## B1 TaC (110) surface, 11.0 Å slab
LDA results
remark: doubtful: it includes the strain energy of another functional's geometry
surface energy: 3.9 J/m²
experiment: TaC (phase not stated): mean surface energy 1.29 J/m² (1373 K)